HSE06 predicts that the (010) surface of PdNiGe2 [P21/m] (3.5 Å film) has a computed bandgap energy of 0.00 eV.

HSEsol predicts that the (11-20) surface of Mn2IrN [P-6m2] (11.9 Å film) has a computed bandgap energy of 0.00 eV.

HSE06 predicts that the (001) surface plane of tetragonal Zr₄Ag intermetallic [I4/mmm, No. 139] (10.6 Å film) has a computed bandgap energy of 0.00 eV.

HSE06 gives the (100) surface plane of tetragonal CuGaAl intermetallic [P4/nmm, No. 129] (22.4 Å film) a computed bandgap energy of 0.00 eV.

HISS gives orthorhombic lead cadmium sulfide Pb₂CdS₃ [Imm2, No. 44] a computed bandgap energy of 1.57 eV.

HSE06+D3(BJ) gives a sheet of WMo2S5Te [Cm] (3 layers) a computed bandgap energy of 0.41 eV.

HLE17 gives monoclinic In₈Ga₄Sb₅P₇ [C2, No. 5] (remark: doubtful: the gap is so narrow that the bands may be crossed or inverted) a computed bandgap energy of 0.09 eV.

OFR2 predicts that orthorhombic Pd₅AgAu₂ intermetallic [Cmmm, No. 65] has a computed bandgap energy of 0.00 eV.

BEEF-vdW predicts that monoclinic Bi₂Si₂O₇ [C2/m, No. 12] has a computed bandgap energy of 2.44 eV.

r2SCAN+rVV10 predicts that tetragonal cesium rubidium iron hydride CsRbFeH₄ [I4̄m2, No. 119] has a computed bandgap energy of 0.00 eV.

HSE06 predicts that the (100) surface plane of tetragonal TiPtAuCu intermetallic [I4̄m2, No. 119] (5.8 Å film) has a computed bandgap energy of 0.00 eV.

MS0 gives the (110) surface of W2PtPd3 [Pmm2] (9.0 Å film) a computed bandgap energy of 0.00 eV.

r2SCAN+rVV10 gives the (001) surface plane of tetragonal CoSn₄ intermetallic [I4₁/acd, No. 142] (17.3 Å film) a computed bandgap energy of 0.00 eV.

PBEsol+SOC predicts that ErNiC2 [Amm2] has a computed bandgap energy of 0.00 eV.

r2SCAN predicts that orthorhombic tungsten mercury thallium fluoride WHg₂TlF₆(010) surface [Immm, No. 71] (7.8 Å film) has a computed bandgap energy of 0.00 eV.

r2SCAN+SOC predicts that trigonal Zr₂TaC₂N(112̄0) surface [P3m1, No. 156] (6.5 Å film) has a computed bandgap energy of 0.00 eV.